Calculations on Nb<sub>6</sub>InSb (No. 200) with DFT (PBEsol) yield an ω<sub>log</sub> (with SOC) of 15.3 meV, an intrinsic London penetration depth including spin-orbit interaction of 85 nm, a ξ<sub>clean</sub> (incl. spin-orbit coupling) of 9.0 nm, a spread of SC gap Δ(k) over the FS (w/ SOC) of 35 % and a λ<sub>ep</sub>⟨(ħω)²⟩ including spin–orbit effects of 370 meV².
Calculations on ThTl3 (Pm-3m) with DFT (PBEsol) yield an ω<sub>log</sub> (with SOC) of 7.8 meV, an intrinsic London penetration depth including spin-orbit interaction of 44 nm, a ξ<sub>clean</sub> (incl. spin-orbit coupling) of 553 nm, a spread of SC gap Δ(k) over the FS (w/ SOC) of 23 % and a λ<sub>ep</sub>⟨(ħω)²⟩ including spin–orbit effects of 44 meV².
With DFT (PBEsol), we obtain for PdPb<sub>2</sub>Bi<sub>2</sub> (No. 129) an ω<sub>log</sub> (with SOC) of 5.0 meV, an intrinsic London penetration depth including spin-orbit interaction of 58 nm, a ξ<sub>clean</sub> (incl. spin-orbit coupling) of 68 nm, a spread of SC gap Δ(k) over the FS (w/ SOC) of 17 % and a λ<sub>ep</sub>⟨(ħω)²⟩ including spin–orbit effects of 50 meV².
With DFT (PBEsol), we obtain for HfZr<sub>2</sub>TiReOs<sub>3</sub> (No. 99) an ω<sub>log</sub> (with SOC) of 18.3 meV, an intrinsic London penetration depth including spin-orbit interaction of 50 nm, a ξ<sub>clean</sub> (incl. spin-orbit coupling) of 1700 nm and a λ<sub>ep</sub>⟨(ħω)²⟩ including spin–orbit effects of 177 meV².
With DFT (PBEsol), we obtain for Th<sub>2</sub>CN (No. 166) an ω<sub>log</sub> (with SOC) of 26.7 meV, an intrinsic London penetration depth including spin-orbit interaction of 57 nm, a ξ<sub>clean</sub> (incl. spin-orbit coupling) of 22 nm, a spread of SC gap Δ(k) over the FS (w/ SOC) of 12 % and a λ<sub>ep</sub>⟨(ħω)²⟩ including spin–orbit effects of 911 meV².